Compound  Symmetry  Method  Enthalpy of formation [eV per atom]
BiRuO₅  C2/c  r²SCAN+rVV10  -0.9